DFT-HSE06 predicts that B on Al's site next to B on Al's site in wurtzite AlN (space group P63mc) (charge +1, spin 1/2, about C1 symmetry, nucleus: Al with 4 N at 1.88 to 1.93 Å, 4.29 Å from the atom with the most spin) (remark: the isotropic part lacks core polarization) has a ²⁷Al principal hyperfine constant Aii (smallest in magnitude) of 13.0 MHz, a principal ²⁷Al hyperfine coupling of second-largest magnitude of 13.0 MHz and a principal ²⁷Al hyperfine coupling of largest magnitude of 21.2 MHz.

DFT-HSE06 predicts that C on Al's site next to La on Al's site in α-Al2O3 (space group R-3c) (charge +2, spin 1/2, about C1 symmetry, nucleus: Al with 6 O at 1.84 to 1.97 Å, 3.75 Å from the atom with the most spin) (remark: the isotropic part lacks core polarization) has a ²⁷Al principal hyperfine constant Aii (smallest in magnitude) of 7.96 MHz, a principal ²⁷Al hyperfine coupling of second-largest magnitude of 8.06 MHz and a principal ²⁷Al hyperfine coupling of largest magnitude of 22.4 MHz.